Computed values

Ge3Si11 [Imm2, No. 44], +3% uniaxial strain along [100] | DFT-r2SCAN | reciprocal of the direction-averaged inverse hole effective mass 0.200 m₀ | total energy per atom referenced to zero strain 9.243 meV/atom | uniaxial tensile stress (negative in compression) 4.739 GPa
RbAu3Se2 [P-3m1, No. 164], +3.6% biaxial strain in the (0001) plane, other dimensions held | revPBE | reciprocal of the direction-averaged inverse hole effective mass 0.753 m₀ | total energy per atom referenced to zero strain 5.934 meV/atom | average in-plane stress (σxx + σyy)/2 (tensile > 0) 0.705 GPa
In2SeS [P-6m2] | PBE+D3 | reciprocal of the direction-averaged inverse hole effective mass 0.144 m₀
Al2PSb [P3m1] | DFT-PBEsol (remark: doubtful: the gap is so narrow that the bands may be inverted) | reciprocal of the direction-averaged inverse hole effective mass 0.264 m₀
ordered Ga0.5In1.5O3 [Pm, No. 6] | optB88-vdW (remark: doubtful) | reciprocal of the direction-averaged inverse hole effective mass 2.034 m₀
BaSrZr2O6 [Amm2], -2.4% uniaxial strain along [001] | DFT-PBEsol (remark: doubtful) | reciprocal of the direction-averaged inverse hole effective mass 1.233 m₀
Ba3Sn2 [P4_32_12, No. 96], -1.5% uniaxial strain along [001] | DFT (LDA) | reciprocal of the direction-averaged inverse hole effective mass 0.790 m₀ | total energy per atom referenced to zero strain 1.439 meV/atom | uniaxial tensile stress (negative in compression) -0.809 GPa
PbAlS2F [P4/mmm, No. 123] | revPBE (remark: doubtful) | reciprocal of the direction-averaged inverse hole effective mass 0.771 m₀
half-Heusler TaFeSb [F-43m, No. 216] | WC | reciprocal of the direction-averaged inverse hole effective mass 0.932 m₀
LaTiNO2 [Pmma], at 5 GPa | DFT-r2SCAN | reciprocal of the direction-averaged inverse hole effective mass 0.490 m₀
HfZr2TiO8 [Pm, No. 6], +3% biaxial strain in the (001) plane | DFT-PBE | reciprocal of the direction-averaged inverse hole effective mass 2.633 m₀ | total energy per atom referenced to zero strain 10.12 meV/atom | average in-plane stress (σxx + σyy)/2 (tensile > 0) 2.649 GPa
Pb2BiTaO6 [R-3] | mBJ (remark: doubtful) | reciprocal of the direction-averaged inverse hole effective mass 0.658 m₀
PbZrO3 [Pnma, No. 62], +3% uniaxial strain along [010], other dimensions held | DFT-PBE (remark: doubtful) | reciprocal of the direction-averaged inverse hole effective mass 0.810 m₀
TiSnSi2O8 [Immm, No. 71], on the lattice of SnGeSi2O8 | DFT-PBE | reciprocal of the direction-averaged inverse hole effective mass 1.742 m₀
Pb3S2Se [P-3m1, No. 164] | WC (remark: doubtful) | reciprocal of the direction-averaged inverse hole effective mass 0.107 m₀
BaCaTi2O6 [P4mm, No. 99], +1.5% biaxial strain in the (001) plane | MS2 | reciprocal of the direction-averaged inverse hole effective mass 1.528 m₀
GeBiSb3Te7 [P3m1, No. 156] | GLLB-SC | reciprocal of the direction-averaged inverse hole effective mass 0.053 m₀
ordered Mg0.4Zn0.6O [Cm, No. 8] | PBEsol+D3(BJ) | reciprocal of the direction-averaged inverse hole effective mass 0.776 m₀
BaSn3O4 [Cm] | rev-vdW-DF2 (remark: doubtful) | reciprocal of the direction-averaged inverse hole effective mass 1.273 m₀
rhombohedral LiNbO3 [R3c, No. 161], -2% uniaxial strain along [11-20] | DFT-PBEsol | reciprocal of the direction-averaged inverse hole effective mass 1.803 m₀ | total energy per atom referenced to zero strain 2.485 meV/atom | uniaxial tensile stress (negative in compression) -3.500 GPa
ScAlO3 [R32] | r²SCAN+rVV10 (remark: doubtful) | reciprocal of the direction-averaged inverse hole effective mass 1.735 m₀
Tl2CsScF6 [I4/m, No. 87], at 8 GPa | DFT-r2SCAN (remark: doubtful) | reciprocal of the direction-averaged inverse hole effective mass 1.894 m₀
CaRh2O4 [Fd-3m, No. 227], +4.5% shear strain between [001] and [110] | DFT-PBE (remark: doubtful) | reciprocal of the direction-averaged inverse hole effective mass 2.316 m₀
ZnSiO3 [Imm2, No. 44] | DFT-r2SCAN | reciprocal of the direction-averaged inverse hole effective mass 1.050 m₀